DFT (r2SCAN) gives the (010) surface of Y2Au in Pnma a ΔE_ads of undissociated CH4 at the r²SCAN level of -0.16 eV. DFT (r2SCAN) gives the (10-14) face of Y2SiTe in R-3m a ΔE_ads of undissociated CH4 at the r²SCAN level of -0.18 eV. DFT (r2SCAN) predicts that the (110) face of zinc-blende cadmium telluride has a ΔE_ads of undissociated CH4 at the r²SCAN level of -0.10 eV. DFT (r2SCAN) predicts that the (001) surface of BaLaSn in I4/mmm has a ΔE_ads of undissociated CH4 at the r²SCAN level of -0.11 eV. DFT (r2SCAN) predicts that the (201) face of Sn7Cu2Ca6 in C2/m has a ΔE_ads of undissociated CH4 at the r²SCAN level of -0.22 eV. DFT (r2SCAN) gives the (110) surface of B2 TiCo in Pm-3m a ΔE_ads of undissociated CH4 at the r²SCAN level of -0.13 eV. DFT (r2SCAN) predicts that the (111) face of neodymium iridate (Nd2Ir2O7) in Fd-3m has a ΔE_ads of undissociated CH4 at the r²SCAN level of -0.26 eV. DFT (r2SCAN) gives the (110) face of In5As3S3 in Pmm2 a ΔE_ads of undissociated CH4 at the r²SCAN level of -0.15 eV. DFT (r2SCAN) gives the (102) face of GaIn3P4 in I-42m a ΔE_ads of undissociated CH4 at the r²SCAN level of -0.11 eV. DFT (r2SCAN) predicts that the (20-1) face of Zn3IrLa2 in Cm has a ΔE_ads of undissociated CH4 at the r²SCAN level of -0.15 eV. DFT (r2SCAN) predicts that the (100) surface of Sc4Sn2N in I4/mmm has a ΔE_ads of undissociated CH4 at the r²SCAN level of -0.25 eV. DFT (r2SCAN) predicts that the (100) face of Cr4AlSe8 in F-43m has a ΔE_ads of undissociated CH4 at the r²SCAN level of -0.07 eV.